Simulation summary

r²SCAN gives tetragonal O4 Sb1 Y1 (space group I4₁/amd) a calculated density of 5.172 g cm⁻³, a mean distance to the closest neighbouring atom of 1.946 Å, a lattice parameter a of 7.227 Å, a unit-cell edge length c of 6.753 Å and an average nearest-neighbor distance at the 4-coordinate Sb site of 1.878 Å.
Experiment gives unstrained MnTe2 (cubic, Pa-3) an ordered moment of 5 μB (for Mn, 4.2 K). rev-vdW-DF2 predicts that orthorhombic manganese ditelluride (space group Cmce) (biaxial ε∥ = +1.6%, (001) plane) has a density of states within about 0.2 eV of the Fermi energy of 0.748 states/eV per atom, a spin polarization near the Fermi level of -15.91 %, a largest on-site spin moment of 2.992 Bohr magnetons, an orbital magnetic moment of the most magnetic element of 0.075 Bohr magnetons, a strain energy per atom of 1.684 meV per atom and a mean biaxial stress (tension positive) of 0.628 GPa.
MGGAC gives tetragonal Pd1 Si2 V2 (space group P4/mbm) (biaxial ε∥ = -1.5%, (001) plane) a theoretical energy band gap of 0.00 eV.
PBEsol predicts that hexagonal Rb1 Sb1 Sr1 (space group P6₃/mmc) has a lowest q = 0 optical phonon frequency ν_opt (minus sign if imaginary) of 63.37 cm^-1.
r2SCAN+D3(BJ) predicts that monoclinic Pt2 S6 Zr1 (space group C2/m) ([010] axis strained by -1.5%, remaining dimensions unchanged) has a strain energy per atom of 2.771 meV per atom and a tension-positive uniaxial stress of -2.876 GPa.
PBEsol gives trigonal C1 F2 Y2 (space group P3̄m1) a heat of formation of -2.47 eV per atom.
PBEsol+SOC gives rhombohedral Al1 Ni1 O6 Sc2 (space group R3) a net spin moment of 0.10 μ_B/atom.
PBEsol gives orthorhombic Bi1 S3 Sb3 Te3 (space group Imm2) (at 6 gigapascals) a volume per atom of 24.4 Å³/atom.
r²SCAN gives tetragonal Cd2 Mg1 S2 Se1 (space group I4mm) a heat of formation of -0.97 eV per atom.
BEEF-vdW gives monoclinic Hg1 Li2 S3 Se1 Si1 (space group Cm) a heat of formation of -0.86 eV per atom.
r²SCAN predicts that MgZrZn (space group P4/nmm) has a heat of formation of -0.14 eV per atom.
EAM (force field) predicts that Pt3Ag5 (space group Cmmm) has a lowest q = 0 optical phonon frequency ν_opt (minus sign if imaginary) of 63.81 cm^-1.
r²SCAN predicts that monoclinic As4 Bi4 Ga1 In7 (space group Pm) (+0.5% [010] uniaxial strain) has a strain energy per atom of 0.141 meV per atom and a tension-positive uniaxial stress of 0.278 GPa.
PBEsol+DMFT gives orthorhombic Te4 Ti1 W1 (space group Cmm2) a largest long-lived d-shell local moment in the paramagnetic state of 0.125 Bohr magnetons, a largest unscreened (instantaneous) d-shell local moment of 1.575 Bohr magnetons and a ratio of the quasiparticle effective mass to the band mass of 1.049.
SCAN predicts that tetragonal Hf1 In1 Ru1 Sc1 (space group P4mm) has a heat of formation of -0.67 eV per atom.
GFN1-xTB (tight binding) gives Ag6Cu (space group R-3) a compression modulus of 109 GPa.
PBEsol predicts that tetragonal As2 K1 Mg4 P1 (space group P4/mmm) has a volume per atom of 24.2 Å³/atom.
PBEsol predicts that trigonal Fe2 Mn3 Ni1 (space group P3m1) has a heat of formation of 0.01 eV per atom.
r²SCAN gives monoclinic Ag1 Ca2 S4 Sb1 (space group P2/m) a lattice parameter a of 6.832 Å, a unit-cell edge length b of 4.006 Å, a unit-cell edge length c of 6.945 Å, a calculated density of 4.059 g cm⁻³ and a mean distance to the closest neighbouring atom of 2.789 Å.
rVV10 gives triclinic C₁₃H₁₇Br₂N₅O₂Pt (space group P1̄) (in the C₁₃H₁₇Cl₂N₅O₂Pt lattice) a mean distance to the closest neighbouring atom of 1.208 Å and a mean radius of the first coordination shell around the bromine site of 2.456 Å.
MACE-MPA-0 (machine-learned potential) predicts that tetragonal K1 N6 Rb1 (space group I422) has a volume per atom of 18.7 Å³/atom.
r²SCAN gives tetragonal Ag1 Ni2 Sc3 (space group P4/mmm) (in the Sc₃Pd₂Ag lattice) a mean distance to the closest neighbouring atom of 2.851 Å and an average nearest-neighbor distance at the 8-coordinate Ni site of 2.822 Å.
PBEsol+SOC gives orthorhombic Co1 Mn2 Si3 (space group Cmmm) (+4.5% [100] uniaxial strain) a net spin moment of 0.00 μ_B/atom.
r2SCAN+rVV10 gives orthorhombic Ba2 Hf13 O22 (space group Cmce) (in the Ba₂Ti₁₃O₂₂ lattice) a density of states within about 0.4 eV of the Fermi energy of 0.212 states/eV per atom.
HSE06+D3 gives C8H20Cu2I2N4S4 (space group P-1) (+1.5% biaxial strain in the (010) plane, other dimensions held) a theoretical minimum direct band gap of 3.309 eV.
r²SCAN gives Ag6AsPO8 (space group R3) (-3% biaxial strain in the (10-10) plane) a unit-cell edge length c of 10.26 Å, a calculated density of 6.592 g cm⁻³, a mean distance to the closest neighbouring atom of 1.864 Å, a minimum distance from Ag to its nearest neighbors of 2.236 Å, a largest Ag–ligand distance in the first coordination shell of 2.605 Å and a lattice strain perpendicular to the (101̄0) planes of 4.755 %.
PBEsol gives La8Pd2Se2S3O (space group C2/m) a volume per atom of 24.8 Å³/atom.
r²SCAN predicts that Hf2ZnO (space group Cmcm) has a density of states within about 0.2 eV of the Fermi energy of 0.461 states/eV per atom.
r²SCAN gives FeCo2Pt4Ni (space group P2/m) (-0.5% biaxial strain in the (100) plane) a density of states within about 0.2 eV of the Fermi energy of 0.761 states/eV per atom, a spin polarization near the Fermi level of -61.15 % and a largest on-site spin moment of 3.238 Bohr magnetons.
PBEsol predicts that cubic Al1 Co1 Ir1 Mn1 (space group F4̄3m) has a theoretical energy band gap of 0.00 eV.
PBEsol gives tetragonal Cu1 Ga1 Ni2 (space group P4/mmm) a density of states within about 0.2 eV of the Fermi energy of 0.301 states/eV per atom, a G_Hill of 83.26 GPa, an E_VRH of 218.0 GPa, a second-order elastic constant C11 of 274.7 GPa, a second-order elastic constant C12 of 128.8 GPa and a second-order elastic constant C13 of 165.8 GPa.
r²SCAN predicts that Nb₄SiC₃ MAX phase (in the Nb₄GaC₃ lattice) has a density of states within about 0.4 eV of the Fermi energy of 0.462 states/eV per atom.